First-principles data

HSE06 gives a Ga atom (bonded to 4 O at 1.83 to 1.94 Å; 2.8 Å from the defect's centre; 4.4 Å into the amorphous InGaZn4O7 from the interface) at an O vacancy (charge +2; 2.7 Å into the amorphous InGaZn4O7 from the interface) in a stack of HfO₂ on InGaZn₄O₇ (both amorphous) (remark: one small model of the interface; includes a wider rearrangement of the stack) an IAO partial charge on Ga in the ground state of 0.97 e.

HSE06 gives a Ga atom (bonded to 5 O at 1.81 to 2.09 Å; 2.5 Å from the defect's centre; 0.1 Å into the β-Ga2O3 from the interface) at interstitial H (charge +1; 0.1 Å into the amorphous Al2O3 from the interface) in a stack of amorphous Al2O3 on β-Ga2O3(-201) (remark: one small model of the interface; the glass has partly ordered) an IAO partial charge on Ga in the ground state of 1.16 e.